DFT results

Q: What does DFT (PBEsol) give for CuInGeS4 (I-4)?
A: The formation energy is -0.5 eV per atom.

Q: What does MACE-MPA-0+D3(BJ) (machine-learned potential) give for Cd3ZnS3Te (#6)?
A: The formation energy is -0.6 eV per atom.

Task: estimate the DFT-LDA result for LaTi2PdRh (#107).
Answer: formation energy -0.5 eV per atom

Task: estimate the DFT-LDA result for CsHSe (#107).
Answer: formation energy -0.7 eV per atom
In experiments on CsHSe (Pm-3m), the formation enthalpy is -36.7 kcal/mol, or -0.53 eV/atom (298 K).

Task: estimate the r2SCAN meta-GGA result for PbCdSnTe3 (P3m1).
Answer: formation energy -0.4 eV per atom

Q: What does HSE06 hybrid DFT give for HfAs2 (#129)?
A: The formation energy is -0.9 eV per atom.

Q: What does vdW-DF-C09 give for MgLuAu2Zn2 (#164)?
A: The formation energy is -0.5 eV per atom.

Task: estimate the DFT (PBEsol) result for Ca3SbBrCl2 (#123).
Answer: formation energy -1.9 eV per atom

Q: What does HSE06 hybrid DFT give for TaV2N (#12)?
A: The formation energy is -0.9 eV per atom.

Task: estimate the PET-OMat-S (machine-learned potential) result for Li2MgBr4 (#65).
Answer: formation energy -1.7 eV per atom

Task: estimate the r2SCAN meta-GGA result for Sr2SnPbO6 (Cm).
Answer: formation energy -2.1 eV per atom

Task: estimate the DFT (PBEsol) result for Sc5GaN6 (#10).
Answer: formation energy -1.7 eV per atom

Task: estimate the r2SCAN meta-GGA result for TiGeO4 (P-421m).
Answer: formation energy -2.5 eV per atom

Task: estimate the HSE06 hybrid DFT result for BeZn2S2Se (#156) (remark: doubtful: it includes the strain energy of another functional's geometry).
Answer: formation energy -0.9 eV per atom

Q: What does HSE06 hybrid DFT give for Ag2HgSiSTe3 (#8)?
A: The formation energy is -0.3 eV per atom.

Task: estimate the N12 result for Li3Ag2AuAt6 (#157).
Answer: formation energy -0.6 eV per atom